formula; case; method; ⟨d⟩ of the stretching bonds [Å]
hydroxylated α-cristobalite SiO2(101) (single silanols, 4.9 OH/nm²); "band of the O-H stretch of OH bonded to Hf (the 2nd highest in wavenumber of 3 such; one mode per cell) at the reacting site before the step Hf-O-H* + GaMe3 → Hf-O-GaMe2* + CH4 (earlier: HfCl4 binds at O-H and loses Cl as HCl, then H2O replaces the grafted group's Cl with OH, releasing HCl (three times)), computational cell 1.6 nm² in area"; DFT-PBEsol; 0.969